Th3S2 (space group I4/mmm) by PBE -> density ρ 9.56 g cm⁻³, signed distance to the hull of all other phases (positive above) 103 meV per atom, cohesion energy 6.38 eV atom⁻¹, DOS at E$_F$ 0.87 per eV per atom